Computed values

crystal  space group  method  result
intermetallic Ba2PdAl7  #115  DFT-r2SCAN  Ba 5d projected DOS at the Fermi level (states/eV per Ba atom) 0.54; Pd 4d projected DOS at the Fermi level (states/eV per Pd atom) 0.26; Al 3p projected DOS at the Fermi level (states/eV per Al atom) 0.36
Sc4Ru2PdSn  R-3m  DFT-r2SCAN  Im ε_inter at ħω = 3 eV 14; Im ε_inter at ħω = 5 eV 11
CuSbSe  #62  DFT-r2SCAN  absorption cross section per unit volume of a small sphere in water from 400 to 700 nm 11 μm²/μm³; absorption cross section per unit volume of a small sphere in water from 700 to 1350 nm 3.4 μm²/μm³
Sn2Se3  R-3c  r2SCAN+rVV10  plasma energy ħω_p 2.52 eV; v_F,rms 3.49 ×10⁵ m/s; electrical resistivity times electron MFP 30.3 ×10⁻¹⁶ Ω m²; lowest plasma frequency ω_p 2.20 eV; maximum Drude plasma frequency 3.08 eV; resistivity × MFP along the best axis 23.0 ×10⁻¹⁶ Ω m²
LaGdO2I2  P4mm  r2SCAN+rVV10  average electron effective mass 44.00 m₀
C14H12N2O3  #2  r2SCAN+rVV10  carbon 2p occupation number per atom 2.7; occupied C 2p band centre relative to the VBM -4.85 eV; hydrogen 1s occupation number per atom 0.7; occupied H 1s band centre relative to the VBM -5.66 eV; oxygen 2p occupation number per atom 4.5; occupied O 2p band centre relative to the VBM -3.48 eV
Zr3Ga  Pm-3n  DFT-r2SCAN  calculated electronic band gap 0.00 eV
Mg10Ag3Ga3  P-62m  DFT-r2SCAN  formation energy -0.15 eV/atom
La2ZnO4  Pnma  DFT-r2SCAN  energy separation between the two highest valence bands 0.00 eV
copper palladium oxide CuPd3O8  #12  r2SCAN+rVV10  NN Cu–O separation 1.89 Å; NN Pd–O separation 1.99 Å
Li21Fe4O16  C2  r2SCAN+U  formation energy -1.97 eV/atom
Y3Ga2Sn3  Cmcm  DFT-r2SCAN  CIE L* 80; a* coordinate in CIELAB color space 1; b* value 2; metric chroma C*_ab 2
SrPa4O10  I4/mmm  DFT-r2SCAN  N(E_F) with SOC 0.66 per eV per atom
YRhZn11  C2/m  DFT-r2SCAN  NN Rh–Zn separation 2.54 Å; nearest-neighbour spacing d(Zn–Zn) 2.54 Å; NN Y–Zn separation 3.11 Å
barium platinum phosphide Ba6Pt2P  #12  r2SCAN+rVV10  absorption cross section per unit volume of a small sphere in water from 400 to 700 nm 23 μm²/μm³; absorption cross section per unit volume of a small sphere in water from 700 to 1350 nm 14 μm²/μm³
intermetallic CaMg4Sn5  #123  DFT-r2SCAN  avg. Bader vol. (Ca) 15.6 Å3; avg. Bader vol. (Mg) 7.9 Å3; avg. Bader vol. (Sn) 40.0 Å3
cesium manganese zirconium sulfide CsMnZrS3  #63  DFT-HSE06  calculated energy gap for one spin direction 2.02 eV
Ta6Cr5Mn  Immm  DFT-r2SCAN  volume per atom 14.7 Å3/atom
cesium manganese sulfide Cs5Mn2S6  #15  r2SCAN+rVV10  Mn 3d projected DOS at the Fermi level (states/eV per Mn atom) 1.42; S 3p projected DOS at the Fermi level (states/eV per S atom) 0.82
Y8SiSe4S3  #166  DFT-r2SCAN  Y 4d projected DOS at the Fermi level (states/eV per Y atom) 0.66; Si 3p projected DOS at the Fermi level (states/eV per Si atom) 0.11; Se 4p projected DOS at the Fermi level (states/eV per Se atom) 0.084; S 3p projected DOS at the Fermi level (states/eV per S atom) 0.054
Hg2Mo2TeO9  #14  DFT-r2SCAN  volume per atom 15.1 Å3/atom
intermetallic TaNb6Au  #38  DFT-r2SCAN  nearest-neighbour spacing d(Nb–Nb) 2.81 Å; NN Ta–Nb separation 2.81 Å; NN Ta–Au separation 2.88 Å
intermetallic Y2Ni3Ru  #166  DFT-r2SCAN  Im ε_inter at ħω = 0.5 eV 84; Im ε_inter at ħω = 0.75 eV 61; Im ε_inter at ħω = 1 eV 57; Im ε_inter at ħω = 1.25 eV 43; Im ε_inter at ħω = 1.5 eV 30; Im ε_inter at ħω = 2 eV 23
intermetallic SrCuAg  #119  DFT-r2SCAN  density of electronic states at ε_F 0.40 per eV per atom
lead ytterbium sulfide PbYb2S4  #62  r2SCAN+rVV10  volume per atom 24.2 Å3/atom
hafnium selenide Hf3Se4  #176  DFT-r2SCAN  plasma energy ħω_p 2.00 eV; v_F,rms 4.37 ×10⁵ m/s; electrical resistivity times electron MFP 55.7 ×10⁻¹⁶ Ω m²; lowest plasma frequency ω_p 1.65 eV; maximum Drude plasma frequency 2.15 eV; resistivity × MFP along the best axis 48.3 ×10⁻¹⁶ Ω m²
intermetallic SrCa3Al8  #160  DFT-r2SCAN  free-carrier plasma energy without interband screening 5.66 eV; minimum Drude plasma frequency over polarization directions 5.60 eV; ħω of the lowest plasmon 13.00 eV; −ε_1/ε_2 at 633 nm 0.44; absorptance averaged over the solar spectrum in the opaque limit 34 %; daylight transmittance of a 10 nm film 29 %
Cs2Nb3O5F7  #15  DFT-r2SCAN  formation energy -3.21 eV/atom
intermetallic MgZrAu2Zn2  #164  DFT-r2SCAN  N(E_F) with SOC 0.48 per eV per atom
yttrium gallium nitride Y3GaN  #221  DFT-r2SCAN  volume per atom 21.2 Å3/atom
C6H6NO6PZn  #11  r2SCAN+rVV10  b-axis hole mass m_h,b 0.73 m₀; hole mass m_h at 3 degrees from [101] 5.9 m₀; hole mass m_h at 4 degrees from [10−1] 32 m₀
Ti8GeSb2  #12  DFT-r2SCAN  rigidity modulus 57.2 GPa; E 148 GPa; Poisson coefficient 0.29; density ρ 6.05 g cm⁻³; bulk modulus 117 GPa; universal anisotropy index A^U 0.74